First-principles data

crystal, space group, case, method, result
orthorhombic HfO₂, Pca2₁, interstitial Fe (Feᵢ), DFT-HSE06, "distance from the Fe atom to its nearest neighbour, O (charge -1) 1.94 Å; distance from the Fe atom to its nearest neighbour, O (charge -2) 2.08 Å"
ferroelectric TaLiO₃, -, Fe-for-Ta substitution (FeTa), DD-RSH-CAM, "distance from the Fe atom to its nearest neighbour, O (charge -3) 2.02 Å; displacement of the Fe atom from the lattice site (charge -3) 0.04 Å"